Computed values

We ran transition-state theory on ωB97M-V//r²SCAN+rVV10 on the reaction O-H* + PCl3 → O-PCl2* + HCl on dried amorphous SiO2, with strained, exposed Si and 1.4 free OH per nm² (1.45 nm² cell, gas at 10 Pa) (remark: r2SCAN+rVV10 missed its lab check on sticking probabilities; one patch of a glass that a learned potential made; the slab has a lower form; with estimated vibrations) and found that its common logarithm of the net per-site reaction rate in s⁻¹ at 150 °C, competition from other reactions ignored is -11.8, its common logarithm of the net per-site reaction rate in s⁻¹ at 250 °C, competition from other reactions ignored is -9.7, its common logarithm of the net per-site reaction rate in s⁻¹ at 350 °C, competition from other reactions ignored is -8.2 and its common logarithm of the net per-site reaction rate in s⁻¹ at 450 °C, competition from other reactions ignored is -7.1.
We ran transition-state theory on r²SCAN+rVV10 on the reaction Ru(EtCp)2 → C14H17Ru* + H* (by C-H scission; Ru(EtCp)2 = bis(ethylcyclopentadienyl)ruthenium) at a full inhibitor layer of pentanenitrile (bound by BuCN → C5H8N* + ½ H2; 2.5 per nm²) on clean (0001) surface of ruthenium (1.57 nm² surface unit cell, gas-phase pressure of 10 Pa) (remark: not checked against measurements; an unconfirmed saddle; assumes that the H is carried off; with estimated vibrations) and found that its common logarithm of the net per-site reaction rate in s⁻¹ at 150 °C, competition from other reactions ignored is 1.4, its common logarithm of the net per-site reaction rate in s⁻¹ at 250 °C, competition from other reactions ignored is 0.8 and its common logarithm of the net per-site reaction rate in s⁻¹ at 350 °C, competition from other reactions ignored is 0.5.
We ran transition-state theory on r²SCAN+rVV10 on the reaction N-H* + HfCp(NMe2)3 → N-Hf(C5H5)(NMe2)2* + HNMe2 (HfCp(NMe2)3 = (cyclopentadienyl)tris(dimethylamido)hafnium) at a full inhibitor layer of acetylacetone (enol) (bound by Hacac + NH2* → C5H7O2* + NH3; 3.4 per nm²), less one molecule per cell, on amorphous Si3N4 with 4.3 NH2 and 4.3 NH per nm² (1.16 nm² cell, gas at 10 Pa) (remark: not checked against measurements; from a constrained structure, not a true saddle; its edge-sharing tetrahedra may be unusually reactive; one patch of a glass that a learned potential made; the slab has a lower form; with estimated vibrations) and found that its common logarithm of the net per-site reaction rate in s⁻¹ at 150 °C, competition from other reactions ignored is -20.0, its common logarithm of the net per-site reaction rate in s⁻¹ at 250 °C, competition from other reactions ignored is -17.0 and its common logarithm of the net per-site reaction rate in s⁻¹ at 350 °C, competition from other reactions ignored is -14.9.
We ran transition-state theory on r²SCAN+rVV10 on the reaction [C5H13O2Si]* + Mo(CO)6 → [C5H13O2Si]Mo(CO)5* + CO at a full inhibitor layer of trimethoxy(propyl)silane (bound by Si(nPr)(OMe)3 → SiC5H13O2* + CH2O* + ½ H2; 2.0 per nm²) on bare W(110) (1.48 nm² cell, gas at 10 Pa) (remark: not checked against measurements; an unconfirmed saddle; the separated products may be too high; with estimated vibrations) and found that its common logarithm of the net per-site reaction rate in s⁻¹ at 150 °C, competition from other reactions ignored is -15.4, its common logarithm of the net per-site reaction rate in s⁻¹ at 250 °C, competition from other reactions ignored is -13.0 and its common logarithm of the net per-site reaction rate in s⁻¹ at 350 °C, competition from other reactions ignored is -11.3.
We ran transition-state theory on r²SCAN+rVV10 on the reaction AlMe3 → AlMe2* + Me* (AlMe3 = trimethylaluminium) at a full inhibitor layer of acetic acid (bound by AcOH + OH* → C2H3O2* + H2O; 5.4 per nm²), less one molecule per cell, on a-Al₂O₃ slab with 7.2 surface OH per nm² (1.11 nm² surface unit cell, gas-phase pressure of 10 Pa) (remark: not checked against measurements; from a constrained structure, not a true saddle; one patch of a glass that a learned potential made; other bonds change too; the product can fall back, so it assumes a further step that takes 1 s; the reference layer relaxed to a lower form; the slab has a lower form; with estimated vibrations) and found that its common logarithm of the net per-site reaction rate in s⁻¹ at 150 °C, competition from other reactions ignored is -22.3, its common logarithm of the net per-site reaction rate in s⁻¹ at 250 °C, competition from other reactions ignored is -19.0 and its common logarithm of the net per-site reaction rate in s⁻¹ at 350 °C, competition from other reactions ignored is -18.4.
When the reaction [C2H5O]* + Hf(NMe2)4 → NMe2* + [C2H5O]Hf(NMe2)3 (Hf(NMe2)4 = tetrakis(dimethylamido)hafnium) at a full inhibitor layer of ethanol (bound by EtOH → C2H5O* + ½ H2; 6.7 per nm²) on pristine TiN(100) (1.78 nm² surface unit cell, gas-phase pressure of 10 Pa) is calculated with transition-state theory on optB88-vdW//r²SCAN+rVV10 (remark: not checked against measurements; from a constrained structure, not a true saddle; the final products' energy is unknown; with estimated vibrations), the common logarithm of the net per-site reaction rate in s⁻¹ at 150 °C, competition from other reactions ignored is -50.8, the common logarithm of the net per-site reaction rate in s⁻¹ at 250 °C, competition from other reactions ignored is -42.6 and the common logarithm of the net per-site reaction rate in s⁻¹ at 350 °C, competition from other reactions ignored is -36.9.